DFT results

* Zr2TiC3 (Immm): r2SCAN a 3.250 Å, b 4.610 Å, unit cell dimension c 9.735 Å, density 6.066 g/cc, average nearest-neighbor distance ⟨dNN⟩ 2.269 Å
* CoAg5 (Cmmm): PET-OMat-S (machine-learned potential) (remark: not the ground state; without LO-TO splitting) highest optical phonon frequency at Γ 174 1/cm
* Al2CTe (P-4m2): RPA@r²SCAN formation enthalpy -0.22 eV/atom
* F (Fmmm), P = 3 GPa: HSE06+D3 (remark: doubtful: two programs disagree under rVV10) maximum distance from F to its first-shell neighbors 1.387 Å, change in cell volume -21.28 %